## amorphous InGaZnO4 (cooled at 3 K/ps), O atom (neighbours Ga at 1.86 Å (which has 5 O), In at 2.10 Å (5 O), In at 2.10 Å (5 O); 2.57 Å from the defect) at an O vacancy (charge 0; the missing O was bonded to 3 In and 1 Zn; nearest metals In at 1.4 Å, In at 2.0 Å, In at 2.7 Å, Zn at 2.7 Å and Ga at 3.1 Å)
r²SCAN results
remark: such values missed their lab check; a learned potential made the glass; it may ionize in a larger cell
¹⁷O quadrupole coupling constant (C_Q): 5.67 MHz
electric-field-gradient (EFG) asymmetry η: 0.18

## TiSi$_2$ (Fddd, No. 70), C54 structure, axes b < a < c, in shear on (001) along [010], other stresses relaxed
r²SCAN results
remark: not checked against measurements; approximate; only a few wavevectors were tested
σ$_{true}$ at first loss of stability (elastic instability): 21.4 GPa
critical engineering shear strain γ$_c$ for the first lattice instability: 22.1 %

## amorphous HfO2 with 6.7 OH per nm², inhibitor layer of pyrrole (bound by pyrrole + OH* → C4H4N* + H2O), 1.19 nm² cell, 0.8 molecules per nm²
r2SCAN+rVV10 results
remark: one patch of a glass that a learned potential made
mean interatomic distance of the N-Hf bonds to the surface: 2.19 Å
mean Bader charge of the largest adsorbed fragment of a molecule: -0.69 e
change in surface dipole moment per simulation cell from the uninhibited surface (positive when its positive end faces outward): -0.16 e Å

## beta-Si$_3$N$_4$ (P6$_3$/m, No. 176), nitrogen vacancies, 2c (on the threefold axis) N site, charge +1, no free-carrier scattering, averaged over directions
HSE06 (partly with r2SCAN force constants) + T-matrix and Boltzmann transport results
remark: the same calculation in r2SCAN missed its lab check on dopants that give free carriers; the defect's scattering is probably a little low; this method makes the pure crystal's conductivity far too high; a lower structure may have been missed; this charge state may not be the stable one
lattice thermal conductivity κ$_L$ (300 K, 1e17 defects/cm³): 204 W/m-K
lattice thermal conductivity at room temperature for a defect concentration of 1 × 10¹⁸ cm⁻³: 200 W/m-K
lattice heat conductivity for 1 × 10¹⁹ defects per cubic centimeter at room temperature: 176 W/m-K
lattice thermal conductivity at room temperature for a defect concentration of 1 × 10²⁰ cm⁻³: 105 W/m-K
phononic thermal conductivity at room temperature with 1 × 10²¹ defects per cubic centimetre: 42.9 W/m-K

## Hf$_3$Cu$_4$Si$_2$ (P$\bar{6}$2m, No. 189), r2SCAN structure
PBEsol + Boltzmann transport with a constant relaxation time results
remark: the same calculation in r2SCAN missed its lab check on Hall coefficients for a constant mean free path; the mean Hall coefficient's sign depends on the scattering that is assumed
ordinary Hall coefficient R$_0$ at 295 K in a weak field parallel to a (negative for electron-like carriers): -3.25 ×10⁻¹⁰ m³/C
normal Hall coefficient at 295 K in a weak magnetic field parallel to c (negative for n-type conduction): 4.06 ×10⁻¹⁰ m³/C
direction-averaged ordinary low-field Hall coefficient R$_H$ at 295 K (negative for electrons): -0.813 ×10⁻¹⁰ m³/C

## gas-phase ion-pair formation e⁻ + 1-C6H12 → nPr⁺ (rearranged) + allyl⁻ + e⁻, parent molecule: 1-hexene, allyl: allyl radical
B2GP-PLYP-D3(BJ)//ωB97X-D3(BJ) results
remark: not checked against measurements
thermochemical reaction threshold ΔE(0 K): 9.78 eV

## interstitial O in amorphous Ga2O3, at a site where it rests at charge 0 as a peroxide ion, with O bonded to Ga at 1.88 Å, Ga at 2.15 Å, and O bonded to Ga at 1.98 Å, Ga at 2.08 Å
r²SCAN results
remark: a learned potential made the glass; not checked against measurements, and a related check on crystals missed; a single hole may be bound too weakly; one site in one model
(0/−1) acceptor level below the conduction band: 1.46 eV
(−1/−2) double acceptor level below the conduction band: 1.50 eV
(0/−1) acceptor level above the valence band: 0.82 eV
(−1/−2) double acceptor level above the valence band: 0.78 eV

## reaction Ru(PF$_3$)* → Ru* + PF$_3$* on Al-terminated RuAl(100)
harmonic transition-state theory on optB88-vdW//rev-vdW-DF2 results
remark: the same calculation in rev-vdW-DF2 missed its lab check on barriers; an adsorbate has partly split
log10 of the reverse rate coefficient in s⁻¹ per surface site at 300 °C, for unit coverages of the reacting species: -0.4

## a-Al$_2$O$_3$ with OH coverage of 7.2 nm⁻², surface O atom (bonded to Al, and to Ta of the adsorbate; level with the adsorbate-free surface's top heavy atom) beside intact adsorbed TaCl5, coverage 0.90 per nm²
r2SCAN ΔSCF on r2SCAN+rVV10 geometries results
remark: its lab check passed, but had no case like this; one small patch, and a learned potential made the glass; the surface is metastable, as it has a lower form; a bond of the surface opens
binding energy E$_b$ of the oxygen 1s level with respect to the vacuum level of the surface without adsorbates (calibrated to one measured line): 535.30 eV
oxygen 1s core-electron binding energy shift (ΔCEBE) from the same level in the substrate: -0.73 eV
initial-state component of the O 1s binding energy shift with respect to the substrate line: -0.04 eV
final-state contribution to the O 1s core-level shift relative to the substrate peak: -0.69 eV

## gaseous CH2FCH2F, name: 1,2-difluoroethane
PBE0-D3(BJ)//ωB97X-D3(BJ) results
remark: not checked against measurements; the ion is at best metastable
anion vertical detachment energy (anion consists of loosely bound fragments): 3.62 eV

## fluorinated rutile GeO2(110), with 5.6 terminal F and 5.6 bridging F per nm², band of the skeletal bend at Ge bonded to two F and four O (mixed with the symmetric Ge-F stretch of F bonded to two Ge; 3 modes per cell), 1.1 nm² cell
r2SCAN+rVV10 results
remark: such values missed their lab check in r2SCAN+rVV10
lowest harmonic frequency in the band: 519 cm^-1
highest harmonic normal-mode frequency within the band: 541 cm^-1

## homogeneous gas-phase ligand metathesis MoCl$_5$ + SiH$_3$N(CH$_3$)$_2$ → Mo(N(CH$_3$)$_2$)Cl$_4$ + SiH$_3$Cl
PW6B95-D3(BJ)//ωB97X-D3(BJ) results
remark: not checked against measurements
ΔH‡ (298 K, doublet path, vs. separated reactants): -4.5 kJ mol⁻¹

## gas-phase reaction YCp2(NEt2) → YCp2 + NEt2
r2SCAN-D4//PBE0-D3(BJ) results
remark: not checked against measurements
bond dissociation enthalpy (BDE) at 298 K: 325.1 kJ mol⁻¹

## SiC (P6$_3$mc, No. 186), one Si atom replacing one C atom at the (5,3)-type triple Shockley SF on (0001), 4H polytype, Zhdanov numbers counted towards the Si face, charge 0
HSE06 on r2SCAN geometries (VASP) results
remark: not checked against measurements
segregation energy at the site closest to the fault plane (relative to the bulk cubic site, negative if bound): 0.006 eV

## loss of one ligand from Al(N(CH$_3$)$_2$)3* to form Al(N(CH$_3$)$_2$)2* and N(CH$_3$)$_2$* on aluminum/nickel-terminated NiAl(110)
optB88-vdW//rev-vdW-DF2 results
remark: the same calculation in rev-vdW-DF2 missed its lab check
forward barrier E$_a$,fwd, referenced to the adsorbed reactant: 0.71 eV
transition-state energy referenced to the vapour-phase reactant: -1.98 eV

## Pt(CH$_2$CHCH$_2$)(CH$_2$CHCH) adsorbed on Si-terminated PtSi(011) (axes b < a < c)
rev-vdW-DF2 results
net Bader charge of the adsorbate: -1.84 e
ΔWF on adsorption, 1.58 nm² per adsorbate: -0.74 eV
highest harmonic wavenumber of the adsorbate: 3084 cm^-1

## bare molybdenum(110), reaction BuNH2 → C4H10N* + H* (by N-H scission; BuNH2 = butylamine), 1.12 nm² cell
RPBE//r2SCAN+rVV10 results
remark: not checked against measurements
energy change of reaction from isolated reactants to adsorbed products: -0.94 eV

## α-cristobalite SiO$_2$(101) surface with 4.9 single silanol groups per nm², Cl atom (in Cl3HfMgO; bonded to Hf) of the adsorbed product of the step Mg-O-H* + HfCl4 → Mg-O-HfCl3* + HCl (earlier: MgCp2 binds at O-H and loses Cp as CpH, then H2O replaces the grafted group's Cp with OH, releasing CpH), coverage 0.61 per nm²
PBEsol ΔSCF on r2SCAN+rVV10 geometries results
remark: not checked against measurements; the product may have lower forms
ΔE$_B$(Cl 2p3/2) relative to Hf-bonded Cl in HfCl$_4$ gas: -1.27 eV

## W(CH$_2$)_ads → W_ads + CH$_2$_ads step on Si-terminated WSi$_2$(112) with the tetragonal structure
harmonic transition-state theory on optB88-vdW//rev-vdW-DF2 results
remark: the same calculation in rev-vdW-DF2 missed its lab check on barriers
log10 k$_{fwd}$ (s⁻¹) at 200 °C: -1.2
log10 k$_{fwd}$ (s⁻¹) at 300 °C: 1.3
log10 k$_{fwd}$ (s⁻¹) at 400 °C: 3.0

## MoP (P$\bar{6}$m2, No. 187), isolated 1.11 nm thick (0001) slab, 7 atomic layers, both faces Mo-terminated, with 5.5 H atoms/nm² adsorbed in an ordered layer on the top face, 300 K, current along [1-100]
PBEsol + non-self-consistent spin-orbit coupling on rescaled r2SCAN geometries results
remark: not checked against measurements
ballistic conductance normalised to width: 9.07 G₀/nm
ballistic conductance per unit cross-sectional area: 0.635 ×10¹⁵ S/m²
ratio of ballistic conductance per cross-sectional area to that of the bulk: 1.03
electrical conductivity normalized to the bulk value for the same constant relaxation time: 0.467
ballistic conductance normalised by that of the bare film for the same transport direction: 0.927

## adsorbed hafnium atom on the Al-terminated (101) facet of Al$_3$Hf in the D0_22 phase, ideal cut, lowest-energy termination
r²SCAN results
remark: not checked against measurements; its lowest form is Hf on Al's site plus Al adatom; may include the magnetism of the slab's underside; uses lower magnetic states in which it wasn't relaxed
effective formation energy for the stoichiometric composition of the bulk at 300 °C, relative to that bulk: 1.46 eV

## Hf(NMe2)4 adsorbed on Ru(0001), with a quarter layer of O in hcp hollows (2×2), coverage 0.99 per nm², intact
vdW-DF2 results
remark: not checked against measurements
energy of adsorption, negative when adsorption is favorable: -1.83 eV

## monoclinic ZrO$_2$($\bar{1}$11), hydroxylated (4.5 bridging OH per nm²), reaction [C2H5O]* + Hf(NMe2)4 → NMe2* + [C2H5O]Hf(NMe2)3 (Hf(NMe2)4 = tetrakis(dimethylamido)hafnium) at a full inhibitor layer of ethanol (bound by EtOH + OH* → C2H5O* + H2O; 4.5 per nm²), 1.33 nm² cell
HSE06-D3(BJ)//r2SCAN+rVV10 results
remark: not checked against measurements; from a constrained structure, not a true saddle
transition-state level, with the zero of energy at the separated reactants: 0.67 eV
activation energy E$_a$ referenced to the adsorbed state: 1.40 eV

## O vacancy near the (0001)-oriented 4H-SiC/Al$_2$O$_3$ interface, 2.2 Å into the amorphous Al2O3 from interface 2, the C face, (000-1), of 4H-SiC against Al2O3, at a site bonded to 3 Al
TASK results
remark: one site in one model; shallow levels aren't counted; includes a wider rearrangement of the stack; a lower structure may be missing
equilibrium charge state for E$_F$ = E$_{VBM}$ of 4H-SiC: 2 e
equilibrium charge state at E$_F$ = E$_C$ in 4H-SiC: 0.00 e